Simulation summary

Within DFT-PBEsol, monoclinic Ga2SeTe2 (Cc, monoclinic) (biaxially strained by -1.5% in the (010) plane, cell otherwise fixed) (remark: doubtful) is found to have an average electronic part of the relative permittivity of 10.30 and a long-wavelength index of refraction (isotropic average) of 3.210.
hexagonal Sr2PdAl2Ga (P-6m2, hexagonal) was studied in DFT (LDA), where its density of states N(E) averaged over approximately EF ± 0.2 eV equals 0.690 states/eV per atom.
Within hybrid DFT (HSE06), tetragonal ordered Cs0.5K0.5NaTe (P4mm, tetragonal) (-1.2% (110) biaxial strain) is found to have a perpendicular strain ε⊥ along the (110) normal of 0.891 %.
Within PBEsol+SOC, tetragonal Pt2CuSi (P4/mmm, tetragonal) is found to have a calculated Eg of 0.00 eV.
tetragonal BaScPt2Zn (I-4m2, tetragonal) was studied in DFT-PBEsol, where its volume per atom equals 21.6 Å³/atom.
Within DFT-PBEsol, orthorhombic RhPt (Pmmn, orthorhombic) is found to have an electron-phonon coupling parameter of 0.445 and an electron mean free path λ (300 K) of 5.496 nm.
Within DFT-PBEsol, hexagonal YVB4 (P6/mmm, hexagonal) is found to have a density of states N(E) averaged over approximately EF ± 0.2 eV of 0.205 states/eV per atom, an arithmetic mean of the Voigt and Reuss shear moduli of 222.4 GPa, a Young's modulus (Voigt–Reuss–Hill average) of 501.5 GPa, an elastic stiffness coefficient c11 of 546.3 GPa, an elastic stiffness coefficient c12 of 46.72 GPa and an elastic stiffness coefficient c13 of 103.7 GPa.
Within hybrid DFT (HSE06), hexagonal ordered HgW0.5Mo0.5N2 (P-6m2, hexagonal) is found to have a calculated Eg of 0.00 eV.
spinel hafnium(IV) nitride was studied in RPA@r2SCAN, where its ΔHf equals -1.70 eV per atom.
Within DFT (r2SCAN), cubic GaNbO4 (gallium niobate) (F-43m, cubic) (-0.75% uniaxial deformation along [110]) (remark: without LO-TO splitting) is found to have a highest Γ-point phonon frequency of 1033 cm-1.
tetragonal MoNb2CN2 (I4/mmm, tetragonal) was studied in r2SCAN+D3(BJ)+SOC, where its density of states N(E) averaged over approximately EF ± 0.2 eV equals 0.507 states/eV per atom.
cubic Sr4Cd (Pm-3m, cubic) was studied in DFT (r2SCAN), where its density of states N(E) averaged over approximately EF ± 0.2 eV equals 1.532 states/eV per atom, its free-carrier plasma energy averaged over all directions equals 3.112 eV and its direction-averaged ρλ equals 19.52 10⁻¹⁶ Ω m².
Within hybrid DFT (HSE06), rhombohedral LiAgTaNbO6 (R3, rhombohedral) is found to have a calculated Eg of 3.85 eV.
Within DFT-PBEsol, hexagonal CsZnAs (P-6m2, hexagonal) (remark: without LO-TO splitting) is found to have a highest Γ-point phonon frequency of 233 cm-1.
rhombohedral Pb2Si3 (R-3m, rhombohedral) (fixed Sn2Si3 cell) was studied in DFT-PBEsol, where its density of states N(E) averaged over approximately EF ± 0.2 eV equals 0.106 states/eV per atom.
PtCuPS2 (Cmc21) was studied in HISS, where its harmonic mean of the directional hole effective masses equals 0.451 m0.